Q: What does GGA-PBEsol give for a neutral Sb interstitial in Ca3Cu2Mn2Sb4 in P-3m1 (33-atom cell)?
A: The D(E) averaged from about 0.4 eV below to about 0.4 eV above EF is 0.383 states/eV per atom, the spin polarization near EF is 8.38 %, the total spin moment per cell is 1.466 μ_B and the largest local magnetic moment (spin contribution) is 3.399 μ_B.

Q: What does AM05 give for the Ag_Rh defect (9-fold site) in Rh₂Al₅ in P6₃/mmc (1 out of 8)?
A: The D(E) averaged from about 0.4 eV below to about 0.4 eV above EF is 0.253 states/eV per atom.

Q: What does rev-vdW-DF2 give for the W_Ge defect in Hf₂Ge in I4/mcm (1 out of 8)?
A: The D(E) averaged from about 0.4 eV below to about 0.4 eV above EF is 0.679 states/eV per atom.

Task: estimate the HSE result for a neutral Co-on-Ni antisite (next to 2 Co, 6 Fe and 4 Ni) in Fe2CoNi3 in Cmmm (36-atom cell).
Answer: D(E) averaged from about 0.4 eV below to about 0.4 eV above EF 0.293 states/eV per atom, spin polarization near EF -21.36 %, total spin moment per cell 61.85 μ_B and largest local magnetic moment (spin contribution) 3.320 μ_B

Q: What does BEEF-vdW give for the Pt_Al defect in Mo₃Al₂C in P4₁32 (6.25% Pt doping) (remark: doubtful: the cells may differ in a second way, such as a distortion that only some of them made, so their differences needn't come from the stated change)?
A: The D(E) averaged from about 0.4 eV below to about 0.4 eV above EF is 0.646 states/eV per atom.

Task: estimate the HSE result for the Cu_Ni defect in Ta₂NiAl₃ in R-3m (1 out of 4).
Answer: D(E) averaged from about 0.4 eV below to about 0.4 eV above EF 0.340 states/eV per atom

Task: estimate the LDA result for the Zr_Ca defect in CaAgZn₄ in F-43m (1 out of 4).
Answer: D(E) averaged from about 0.4 eV below to about 0.4 eV above EF 0.442 states/eV per atom

Q: What does GFN1-xTB (tight binding) give for S substituting for Se in NiAs-type TiSe in P63/mmc (1 in 18)?
A: The D(E) averaged from about 0.4 eV below to about 0.4 eV above EF is 3.757 states/eV per atom.

Task: estimate the HSE result for the As_Sn defect in Pt₂Zn₃Sn₂ in P6₃/mmc (1 out of 12).
Answer: D(E) averaged from about 0.4 eV below to about 0.4 eV above EF 0.232 states/eV per atom

Q: What does optB88-vdW give for the Pb_In defect (next to 2 Ir) in SrIrIn₄ in Pmma (1 out of 16)?
A: The D(E) averaged from about 0.4 eV below to about 0.4 eV above EF is 0.273 states/eV per atom.

Q: What does r²SCAN give for the Ru_Fe defect in YFe₂Ge₂ in I4/mmm (1 out of 10)?
A: The D(E) averaged from about 0.4 eV below to about 0.4 eV above EF is 0.682 states/eV per atom, the spin polarization near EF is -32.10 %, the total spin moment per cell is 19.79 μ_B and the largest local magnetic moment (spin contribution) is 2.367 μ_B.

Task: estimate the HSE result for Ta₈CuN₉ in R3m (intermediate defect pair).
Answer: D(E) averaged from about 0.4 eV below to about 0.4 eV above EF 0.190 states/eV per atom

Task: estimate the r2SCAN+SOC result for the Al_Ge defect in TiCoGe in Pnma (1 out of 8).
Answer: D(E) averaged from about 0.4 eV below to about 0.4 eV above EF 0.690 states/eV per atom

Task: estimate the GGA-PBEsol result for the Pt_Cu defect in La₂Ni₃CuAs₄ in P-4m2 (1 out of 4).
Answer: D(E) averaged from about 0.4 eV below to about 0.4 eV above EF 0.401 states/eV per atom

Task: estimate the HSE result for LuAuSi in P-6m2 (remark: doubtful).
Answer: D(E) averaged from about 0.4 eV below to about 0.4 eV above EF 0.174 states/eV per atom

Task: estimate the BEEF-vdW result for AgCu₂GaTe₄ in Amm2.
Answer: D(E) averaged from about 0.4 eV below to about 0.4 eV above EF 0.501 states/eV per atom

Q: What does r²SCAN give for the Ta_Fe defect in L10 NiFe in P4/mmm (1 out of 16)?
A: The D(E) averaged from about 0.4 eV below to about 0.4 eV above EF is 0.604 states/eV per atom, the spin polarization near EF is -50.74 %, the total spin moment per cell is 51.51 μ_B and the largest local magnetic moment (spin contribution) is 3.055 μ_B.

Q: What does BEEF-vdW give for the Au_Ag defect in LaYAgZn in F-43m (1 out of 8)?
A: The D(E) averaged from about 0.4 eV below to about 0.4 eV above EF is 1.067 states/eV per atom.

Q: What does rVV10 give for a neutral Pt vacancy (site 1 of 2) in TiPt4S10 in P-3m1 (45-atom cell)?
A: The D(E) averaged from about 0.4 eV below to about 0.4 eV above EF is 0.363 states/eV per atom.

Q: What does r²SCAN give for a neutral Pd vacancy (site 2 of 3) in Sr2CaPd4Sb3 in P-4m2 (30-atom cell)?
A: The D(E) averaged from about 0.4 eV below to about 0.4 eV above EF is 0.425 states/eV per atom.

Task: estimate the GGA-PBEsol result for the Ni_Fe defect in RuFeIr₆ in P4/mmm (1 out of 4).
Answer: D(E) averaged from about 0.4 eV below to about 0.4 eV above EF 0.993 states/eV per atom and largest local magnetic moment (spin contribution) 2.332 μ_B

Q: What does r²SCAN give for CaAg2Ga2 in P4/nmm?
A: The D(E) averaged from about 0.4 eV below to about 0.4 eV above EF is 0.416 states/eV per atom.

Task: estimate the HSE result for MgHfRhGa in F-43m.
Answer: D(E) averaged from about 0.4 eV below to about 0.4 eV above EF 0.371 states/eV per atom

Task: estimate the r²SCAN result for the neutral V_La defect (site 3 of 5) in MgLa₁₄Bi in P4/mmm (32-atom supercell).
Answer: D(E) averaged from about 0.4 eV below to about 0.4 eV above EF 1.415 states/eV per atom

Task: estimate the LDA result for the Al_Ga defect in CaAg₃Ga₂ in P6/mmm (1 out of 12).
Answer: D(E) averaged from about 0.4 eV below to about 0.4 eV above EF 0.399 states/eV per atom

Task: estimate the vdW-DF2 result for MoCu₃RuNi₃ in Pmm2.
Answer: D(E) averaged from about 0.4 eV below to about 0.4 eV above EF 1.302 states/eV per atom and mixing enthalpy with respect to Pmm2 MoRu₄Ni₃ and Pmm2 MoCu₄Ni₃ 74.17 meV/atom

Task: estimate the GGA-PBEsol result for a neutral Cr-on-Mo antisite in Hf2Mo3Cr in R-3m (24-atom cell).
Answer: D(E) averaged from about 0.4 eV below to about 0.4 eV above EF 0.660 states/eV per atom

Task: estimate the r²SCAN result for the Pb_Ga defect in CaMgGa₂ in P4/mmm (1 out of 16).
Answer: D(E) averaged from about 0.4 eV below to about 0.4 eV above EF 0.317 states/eV per atom

Task: estimate the GGA-PBEsol result for the Mo_Mn defect in Heusler Co₂MnGa (1 out of 8).
Answer: D(E) averaged from about 0.4 eV below to about 0.4 eV above EF 0.589 states/eV per atom, spin polarization near EF 62.77 %, total spin moment per cell 31.26 μ_B and largest local magnetic moment (spin contribution) 2.759 μ_B

Task: estimate the HISS result for the S_Te defect (site 3 of 3) in Zr₅Te₆ in P-3m1 (1 out of 18).
Answer: D(E) averaged from about 0.4 eV below to about 0.4 eV above EF 0.348 states/eV per atom

Task: estimate the WC result for La₃Y₃ScSe₈ in R-3m.
Answer: D(E) averaged from about 0.4 eV below to about 0.4 eV above EF 0.520 states/eV per atom

Q: What does HSE03 give for TaPd in P4/nmm?
A: The D(E) averaged from about 0.4 eV below to about 0.4 eV above EF is 0.453 states/eV per atom.